Crystal & Space group & System & Theory & Remark & Result \\
\hline
In$_4$S$_2$Se$_3$Te & - & neutral missing selenium atom (VSe) (site 2 of 3) in a sheet, 20-atom supercell & r2SCAN+SOC & doubtful & ionisation energy 6.2 eV \\
Ge$_{13}$Si & R3, #146 & phosphorus incorporated on the germanium sublattice (PGe) (site 5 of 5), 1 of 52 replaced & DFT-r2SCAN & doubtful & substitutional energy 0.6 eV \\
scandium cobalt hydride ScCoH$_3$ & Cmcm, #63 & neutral missing scandium atom (VSc), 40-atom supercell, elemental reference states & MACE-MPA-0 (machine-learned potential) & - & E$_f$ 4.3 eV \\
lead tin selenide Pb$_3$Sn$_2$Se$_5$ & Immm, #71 & (100) surface plane, 8.5 Å thick layer & DFT-r2SCAN & - & E$_{vac}$ − E$_{CBM}$ 3.5 eV \\